| Compound | Symmetry | Case | Theory | Remark | Result |
|---|---|---|---|---|---|
| reactant adduct in the vapor-phase ligand-exchange step VCl4 + Al(CH3)3 → V(CH3)Cl3 + Al(CH3)2Cl | - | spin-1/2 state | ωB97M-V//ωB97X-D3(BJ) | not checked against measurements | relative enthalpy at 298 K (vs. separated reactants) -22.2 kJ mol⁻¹ |
| Al(CH3)3Cl* dissociation to Al(CH3)3* + Cl* at the (0001) surface of ruthenium | - | - | harmonic transition-state theory on optB88-vdW//rev-vdW-DF2 | the same calculation in rev-vdW-DF2 missed its lab check on barriers; the barrier may be far too high, as the path may not begin at the reactant's lowest pose; further bonds break past the saddle | log10 k_b (s⁻¹ per site, unit coverages) at 300 °C 4.3 |
| rutile SnO2 | - | substitutional erbium on the tin site | r2SCAN | - | Q_Bader(Er), q = -1 2.23 e |
| gaseous YHCl2 | - | name: dichlorohydridoyttrium | ωB97M-V without VV10//ωB97X-D3(BJ) | not checked against measurements | static electronic polarizability (α_xx + α_yy + α_zz)/3 10.4 Å³ |
| gaseous Pd(O2CH)2 | - | name: bis(formato)palladium | ωB97M-V without VV10//ωB97X-D3(BJ) | - | magnitude of the dipole moment 0.00 D |
| HfBr4 on amorphous SiO2 bearing 2.1 nm⁻² –OSi(CH3)3 and 2.1 nm⁻² OH | - | not dissociated, surface concentration 0.69E14 cm-2 | r2SCAN+rVV10 | distant slab atoms move, so it may depend on the cell's size; one small patch, and a learned potential made the glass; the surface is metastable, as it has a lower form | Bader net charge on the adsorbed molecule or its fragments -0.05 e; adsorption-induced vacuum level shift 0.77 eV |
| amorphous phase of In-Ga-Zn-O with 3:1:1 cation stoichiometry | - | O atom (bonded to 1 In, 1 Ga and 1 Zn at 1.80 to 2.12 Å), non-defective cell, melt-quench realization 3 | HSE06 on r2SCAN geometries | such values missed their lab check; a learned potential made the glass | oxygen-17 quadrupolar coupling C_Q 4.65 MHz |
| zinc-blende SiGe | F-43m | Rh on Si's site, an ordered alloy, net spin 1 μB at charge 0 and 0 μB at charge -1 | HISS | the same atoms are lower as another defect | configuration-coordinate difference ΔQ between the q = 0 and q = -1 equilibrium geometries 3.16 amu^½ Å; largest shift in atomic position between the relaxed 0 and -1 charge states 0.17 Å |
| Si at a Ni site of the [001] Σ5 (210) symmetric tilt grain boundary in C1 (CaF2-type) NiSi2 | - | interface area per antisite atom A = 1.30 nm² | r2SCAN | not checked against measurements; the fracture surfaces are metastable; the cut leaves faces that lie above the crystal's plain ones | E_seg(free surface) − E_seg(interface) per antisite atom in the Rice-Wang model, with E_seg negative if bound and the most stable site on either fracture surface -0.83 eV; work-of-separation change per unit area with the antisite atom at its lowest-energy site on either fracture surface -0.10 J/m2; ΔE_seg (free surface) for an antisite atom moving from a bulk NiSi2 substitutional site to its lowest-energy site on either fracture surface, negative if bound -2.40 eV |
| NiSi | Pnma | randomly distributed B_Si substitutional defects, 12.0 defects per 100 lattice sites, i.e. 24% of the Si sublattice | PBEsol | a cell changed shape, which a film might not allow | N(E_F) 0.26 states/(eV atom) |
| one N2 molecule on free-standing monolayer h-BN with a ten-atom hole (two fused rings) whose 8 rim atoms each carry one H | - | the relaxed defect's two sides differ, and one is called the upper | transition-state theory on r2SCAN+rVV10 | not checked against measurements; rough, by a factor of ten or more; no tunnelling | log10(rate/s⁻¹) for single-pore barrier crossing from the gas (p = 1 bar, T = 25 °C) 2.4; log₁₀ of the preexponential factor A in s⁻¹ for crossing the membrane, per opening, from gas at 25 °C and 1 bar 5.8; log10(rate/s⁻¹) for single-pore barrier crossing from the gas (p = 1 bar, T = 400 °C) 4.8; log₁₀ of the preexponential factor A in s⁻¹ for crossing the membrane, per opening, from gas at 400 °C and 1 bar 6.3 |
| Σ75 (7-51)[11-2] symmetric tilt grain boundary in fcc Al | - | - | r2SCAN | not checked against measurements | ideal work of separation 1.74 J/m2 |
| gaseous Cu(acac)(C2H4) | - | name: (acetylacetonato)(ethylene)copper | ωB97X-D3(BJ) | - | Cu partial atomic charge (Hirshfeld) 0.46 e; stockholder (Hirshfeld) charge of the coordinated acetylacetonate -0.42 e; stockholder (Hirshfeld) charge on the coordinated ethene -0.03 e |
| a-HfO2 with a surface OH coverage of 6.7 per nm² | - | reaction C2H5S* → C2H4 + S* + H* at a full inhibitor layer of ethanethiol (bound by EtSH + OH* → C2H5S* + H2O; 3.3 per nm²), 1.19 nm² periodic slab model | optB88-vdW//r2SCAN+rVV10 | r2SCAN+rVV10 missed its lab check on layers' densities and losses; one patch of a glass that a learned potential made; the reference surface relaxed to a lower form | ΔE‡ 1.98 eV; reaction energy before product desorption 1.28 eV; reaction energy including product desorption 1.77 eV; desorption energy of the gaseous by-product 0.49 eV |
| Hf0.5Zr0.5O2:Al,Si (P21/c monoclinic), Al on 6.25% and Si on 3.12% of cation sites, compensating vacancies on 1.56% of O sites | - | fully relaxed, single Zr15Hf14Al2SiO63 SQS | HSE06 | not checked against measurements | calculated bandgap energy (counting any defect levels) 5.49 eV |
| a vacancy of Se beside a vacancy of Se in the same plane in free-standing monolayer InSe | - | - | HSE06 | such values missed their lab check | (0/-1) thermodynamic transition level above the valence band edge 1.75 eV; (0/-1) thermodynamic transition level below the conduction band edge 0.52 eV; CTL (0/-1) w.r.t. vacuum -4.69 eV; (-1/-2) thermodynamic transition level above the valence band edge 2.55 eV; (-1/-2) thermodynamic transition level below the conduction band edge -0.29 eV; CTL (-1/-2) w.r.t. vacuum -3.88 eV |
| BBB on Si-terminated TaSi2(10-12) | - | - | rev-vdW-DF2 | the surface itself rearranges | net adsorbate charge (Bader partitioning of the electron density) -2.39 e; change in work function due to adsorption of one adsorbate per 1.53 nm² -0.10 eV; largest harmonic frequency of the adsorbed species 846 cm^-1 |
| a shorted capacitor of wurtzite Al0.67Sc0.33N (0001) between Ru(0001) electrodes | - | 6 cation planes thick, ordered alloy with zigzag chains of the rarer cation, hcp Ru strained to fit the film, abrupt single-domain model, at the interface that the polarization points toward | r2SCAN+rVV10 | not checked against measurements | distance between the film's outermost cation plane and the first electrode plane 2.54 Å; Δz_buckling (first electrode layer) 0.17 Å; Q_Bader/A of the electrode's nearer half -4.26 e/nm²; mean N Bader charge (outermost N sites of the film) -2.20 e; maximum height of the film's N atoms above its outermost cation plane -0.45 Å |
| gaseous Mo(OSi(OH)(OSiH3)2)(OH)Cl4 | - | - | ωB97X-D3(BJ) | - | permanent electric dipole moment (μ) 2.40 D |
| amorphous phase of In-Ga-Zn-O with 4:2:3 cation stoichiometry | - | Zn atom (bonded to 4 O at 1.91 to 2.00 Å) (the higher in coupling of 2 such), non-defective cell, melt-quench realization 3 | HSE06 on r2SCAN geometries | such values missed their lab check; a learned potential made the glass | ⁶⁷Zn NMR quadrupolar coupling parameter C_Q 18.3 MHz |
| gaseous ZnCl | - | name: zinc monochloride | B2GP-PLYP-D3(BJ)//ωB97X-D3(BJ) | not checked against measurements | IE_v 9.02 eV; adiabatic ionisation potential (AIP) 8.92 eV; EA_vert 1.86 eV; AEA 2.10 eV; vertical detachment energy (VDE) of the anion 2.51 eV |
| wurtzite GaN | - | defect pair of substitutional aluminum on the gallium site and a missing gallium atom, charge 0, spin 3/2, about Cs symmetry, nucleus: Ga with 4 N at 1.93 to 1.95 Å, 1.93 Å from the atom with the most spin, mean of 2 alike | HSE06 | the isotropic part lacks core polarization | smallest-magnitude principal value of the ⁶⁹Ga hyperfine tensor -27.9 MHz; intermediate-magnitude principal value of the ⁶⁹Ga hyperfine tensor -30.7 MHz; ⁶⁹Ga A-tensor eigenvalue of largest magnitude -31.1 MHz |
| gas-phase dissociative electron attachment e⁻ + iPr-fmd → (CH3)2CHNCHN⁻ + iPr | - | parent molecule: the neutral radical of the N,N'-diisopropylformamidinato ligand | CCSD(T)//ωB97X-D3(BJ) | not checked against measurements | E_th (thermochemical, 0 K) 1.33 eV |
| free-standing HfO2 slab (parent phase: monoclinic P21/c, orientation: (001), cation layers: 6) | - | 2×1 cell, bare, doped with 2 Y for Hf and 1 O vacancy per 53 Å² cell, dopants in the outermost cation layer | LDA on r2SCAN+rVV10 geometries | the same calculation in r2SCAN+rVV10 missed its lab check; the doped film is only metastable with the dopants in the middle | E_seg(Y) relative to the slab's central layers (negative means segregation is preferred) -1.253 eV per Y |